{"compound": "BaPtGaSnGe", "space_group": "Aem2", "method": "r²SCAN", "a-axis lattice constant [Å]": 6.665, "b-axis length [Å]": 6.634, "c lattice constant [Å]": 10.63, "D_calc [g/cm3]": 8.387, "mean nearest-neighbour distance [Å]": 2.730, "mean interatomic distance between tin and its 4 nearest neighbouring atoms [Å]": 2.809}
{"compound": "W2VSnS8", "space_group": "Imm2, orthorhombic", "method": "r2SCAN+rVV10", "a-axis lattice constant [Å]": 3.270, "b-axis length [Å]": 24.59, "c lattice constant [Å]": 5.702}
{"compound": "In7AsSb6", "space_group": "I-4m2, tetragonal", "method": "r²SCAN", "a-axis lattice constant [Å]": 4.594, "c lattice constant [Å]": 45.40}
{"compound": "Y3Zn2Ga4", "space_group": "C2/m, monoclinic", "system": "Hf incorporated on the Y sublattice (Hf_Y) (site 2 of 2), substitution level 1/9", "method": "r²SCAN", "a-axis lattice constant [Å]": 10.48, "b-axis length [Å]": 4.313, "c lattice constant [Å]": 8.303, "average distance from the dopant site to its 12 nearest neighbors [Å]": 2.987, "volume change per atom [%]": -2.494}
{"compound": "Y8Ge5Te", "space_group": "I-4, tetragonal", "system": "Si incorporated on the Ge sublattice (Si_Ge) (site 1 of 2), substitution level 1/10", "method": "r²SCAN", "a-axis lattice constant [Å]": 8.933, "c lattice constant [Å]": 8.820, "average distance from the dopant site to its 8 nearest neighbors [Å]": 3.044, "volume change per atom [%]": -0.147}
{"compound": "Ba2AgB2S6", "space_group": "C2/m", "method": "r²SCAN", "a-axis lattice constant [Å]": 11.92, "b-axis length [Å]": 6.315, "c lattice constant [Å]": 7.413, "D_calc [g/cm3]": 3.857, "mean nearest-neighbour distance [Å]": 2.119, "β (conventional cell) [deg]": 113.0}
{"compound": "Bi2OS2", "space_group": "Ibam, orthorhombic", "method": "PBEsol", "a-axis lattice constant [Å]": 6.837, "b-axis length [Å]": 10.98, "c lattice constant [Å]": 5.655}
{"compound": "Zr2Co3Si5", "space_group": "C2/c", "method": "r²SCAN", "a-axis lattice constant [Å]": 11.97, "b-axis length [Å]": 9.330, "c lattice constant [Å]": 5.463}